## GaAlNAs (space group R3m)
PBEsol results
DOS near EF (about ±0.2 eV): 0.145 states/eV per atom

## cubic SrRuO3 (space group Pm-3m)
WC results
DOS near EF (about ±0.2 eV): 0.585 states/eV per atom
spin polarization around the Fermi energy: 7.81 %
maximum atom-resolved spin moment: 0.849 μ_B
experimental value: SrRuO3 (perovskite, Pnma): ordered moment 1.4 μB (for Ru, neutron diffraction)

## CoNi4Cu5 (space group P-6m2)
rev-vdW-DF2 results
remark: doubtful
DOS near EF (about ±0.2 eV): 1.163 states/eV per atom

## Al2Mo (space group P-3m1)
PBEsol results
DOS near EF (about ±0.2 eV): 0.567 states/eV per atom
mean Fermi speed: 4.277 10⁵ m/s

## Ni3Ag3Sn2 (space group P4mm), under 6 GPa pressure
PBEsol results
DOS near EF (about ±0.2 eV): 0.552 states/eV per atom

## Hf4NbC5 (space group I4/mmm)
PBE results
DOS near EF (about ±0.2 eV): 0.208 states/eV per atom

## SnReS2Se2 (space group P3m1)
LDA results
DOS near EF (about ±0.2 eV): 0.444 states/eV per atom

## NbTaSi (space group Ima2)
PBEsol results
DOS near EF (about ±0.2 eV): 0.624 states/eV per atom

## WC-type vanadium monocarbide, -2% (0001) biaxial strain
WC results
DOS near EF (about ±0.2 eV): 0.801 states/eV per atom
mean Fermi speed: 2.755 10⁵ m/s
spin polarization around the Fermi energy: -17.23 %
maximum atom-resolved spin moment: 0.523 μ_B
elastic strain energy: 13.17 meV per atom
mean in-plane stress (negative in compression): -11.97 GPa

## Ge2SbGaTe5 (space group P3m1), +2% biaxial strain in (0001), no Poisson relaxation
TPSS results
remark: doubtful
DOS near EF (about ±0.2 eV): 0.246 states/eV per atom

## Ge3C (space group P-4m2)
PW91 results
DOS near EF (about ±0.2 eV): 0.096 states/eV per atom

## InBP2 (space group P3m1)
LDA results
DOS near EF (about ±0.2 eV): 0.142 states/eV per atom